When a (20-3)-oriented surface of monoclinic PaOI3 in C2/m is calculated with r2SCAN+rVV10, the surface energy is 0.1 J/m².
We ran r2SCAN+rVV10 on a (011)-oriented surface of orthorhombic ZnGdCsSe3 in Cmcm and found that its surface energy is 0.5 J/m².
We ran r²SCAN on a (010)-oriented surface of triclinic Cs5Ge3 in P1 and found that its surface energy is 0.1 J/m².
When a (100)-oriented surface of tetragonal GaIn2LiSb2Te2 in P-4m2 is calculated with r2SCAN+rVV10 (remark: may be polar), the surface energy is 0.6 J/m².
We ran r2SCAN+rVV10 on a (001)-oriented surface of orthorhombic YLaSe3 in Fddd and found that its surface energy is 0.6 J/m².
When a (21-31)-oriented surface of rhombohedral ZrTl4Te4 in R-3 is calculated with r2SCAN+rVV10, the surface energy is 0.3 J/m².
When a (131)-oriented surface of monoclinic Bi2LuNa3Te6 in C2/m is calculated with r2SCAN+rVV10, the surface energy is 0.4 J/m².
We ran r²SCAN on the (10-10) surface of LaIr2Al9 in P6/mmm and found that its surface energy is 1.2 J/m².
We ran r²SCAN on a (001)-oriented surface of orthorhombic TiZrHfSi4SbSe in Amm2 and found that its surface energy is 0.2 J/m².
When a (10-11)-oriented surface of trigonal V2SnI6 in P-31m is calculated with r2SCAN+rVV10, the surface energy is 0.3 J/m².
When a (001)-oriented surface of tetragonal WTiO5 in P4/n is calculated with r2SCAN+U+rVV10, the surface energy is 0.5 J/m².
When the (3-1-24) surface of BaMo6O12 in R-3 is calculated with r²SCAN, the surface energy is 1.0 J/m².
When a (010)-oriented surface of orthorhombic Hf3O3N2 in Cmcm is calculated with r²SCAN, the surface energy is 1.3 J/m².
When a (11-23)-oriented surface of hexagonal Re4HfY in P6_3mc is calculated with r²SCAN, the surface energy is 2.9 J/m².
We ran r²SCAN on a (0001)-oriented surface of trigonal Cu3RbTe2 in P-3m1 (remark: may be polar) and found that its surface energy is 0.5 J/m².
We ran r²SCAN on a (01-15)-oriented surface of rhombohedral Mg2Sr2ON2 in R-3m and found that its surface energy is 0.8 J/m².
When the (111) surface of inverse Heusler Fe2CoSi in F-43m is calculated with r²SCAN, the surface energy is 2.6 J/m².
When a (10-10)-oriented surface of rhombohedral VBeLiO4 in R3 is calculated with r²SCAN, the surface energy is 0.8 J/m².
We ran r²SCAN on the (10-2) surface of BaIrAs2 in P21/m and found that its surface energy is 0.6 J/m².
When a (1-10)-oriented surface of triclinic Mn8KO16 in P1 is calculated with r2SCAN+U (remark: may be polar), the surface energy is 0.8 J/m².
We ran r²SCAN on a (01-12)-oriented surface of trigonal Cu2Y4Te3 in P-3m1 and found that its surface energy is 0.7 J/m².
We ran r2SCAN+U+rVV10 on the (10-14) surface of CuTaO3 in R-3c and found that its surface energy is 1.3 J/m².
We ran r²SCAN on a (010)-oriented surface of triclinic Sr32Ge8N31Cl in P1 and found that its surface energy is 0.7 J/m².
When a (101)-oriented surface of orthorhombic YGe3 in Cmcm is calculated with LDA, the surface energy is 1.2 J/m².
We ran r²SCAN on a (210)-oriented surface of cubic PaBiK2O6 in Fm-3m and found that its surface energy is 1.1 J/m².
We ran r2SCAN+rVV10 on the (100) surface of rock-salt ThC in Fm-3m and found that its surface energy is 1.1 J/m².
When a (101)-oriented surface of monoclinic ordered Hf2IrPdSnSb0.5As0.5 in Pm is calculated with r²SCAN, the surface energy is 1.4 J/m².
When a (11-1)-oriented surface of monoclinic ZrBeI6 in Cm is calculated with r²SCAN, the surface energy is 0.1 J/m².
We ran r²SCAN on a (001)-oriented surface of monoclinic Sn7Al16HgO32 in Pm and found that its surface energy is 0.9 J/m².
We ran r²SCAN on the (011) surface of NaCa3SiS3 in Pban and found that its surface energy is 0.6 J/m².
When a (001)-oriented surface of orthorhombic MnNb2Zr3Ge3 in Immm is calculated with r²SCAN, the surface energy is 1.7 J/m².
When the (001) surface of Cs2MgHg2S4 in Ibam is calculated with r2SCAN+rVV10, the surface energy is 0.4 J/m².